Simulation summary

L12 Ti3Al (Pm-3m) by EAM (force field) → ΔE$_{mix}$ vs. Fm-3m Al and Fm-3m Ti -296.1 meV atom⁻¹